tetragonal Co₆MnPt (P4/mmm); PBEsol; formation energy from the elements 0.0 eV atom⁻¹
orthorhombic HfS₈SnW₂ (Pmm2); PBE+D3(BJ); density 6.454 g/cm³; ⟨d_NN⟩ 2.447 Å; length of lattice vector a 3.311 Å; b 11.91 Å; unit-cell parameter c 6.011 Å; mean interatomic distance between tin and its 6 nearest neighbouring atoms 2.608 Å
ordered W₀.₅Mo₀.₅Se₀.₇₅S₀.₂₅Te, 2D slab; PBEsol; electron effective mass 0.51 m0
monoclinic Mo₄OSSe₃Te₃ (Pm); PBE (remark: doubtful: it includes the strain energy of another functional's geometry); formation energy from the elements -0.5 eV atom⁻¹
trigonal N₃TiZr₂(10-10) surface (P-3m1), 11.0 Å slab; AM05; WF 3.5 eV
HfTiSi2 (P21/m), (010) surface, 3.7 Å film; PBE; density of electronic states g(E) within roughly 0.2 eV on either side of the Fermi level 0.716 states/eV per atom
orthorhombic Cd₃S₂Se(100) surface (Imm2), 6.3 Å slab; PBEsol; electron affinity χ 4.1 eV
monoclinic ordered In₀.₅Al₀.₅Se (Cm), Al_In⁰ (site 1 of 3), 36-atom cell, chemical potentials of the pure elements; PET-OMat-S+D3(BJ) (machine-learned potential); E_f -0.4 eV